crystal; symmetry; system; functional; result
kawazulite (Bi2SeTe2); -; Cd substituting for Bi, 1 in every 14 substituted; r²SCAN+D3(BJ); "length of lattice vector a 4.280 Å; c lattice constant 30.78 Å; average distance from the impurity site to the 6 nearest atoms 2.976 Å; relative variation of the volume per atom -1.720 %"
AgAl3Pt4Y2; P-4m2; Zn substituting for Al (8-fold site), Zn doping level: 16.7%; r2SCAN meta-GGA; "length of lattice vector a 4.036 Å; c lattice constant 11.38 Å; average distance from the impurity site to the 8 nearest atoms 2.827 Å; relative variation of the volume per atom -0.060 %"
S4Se2Ti3; P3m1; -; r²SCAN+D3(BJ); "length of lattice vector a 3.441 Å; c lattice constant 17.52 Å"
PdSiZr; Pnma; Zn substituting for Pd, 1 in every 8 substituted; r2SCAN meta-GGA; "length of lattice vector a 6.621 Å; b 3.913 Å; c lattice constant 7.603 Å; average distance from the impurity site to the 12 nearest atoms 2.844 Å; relative variation of the volume per atom 0.015 %"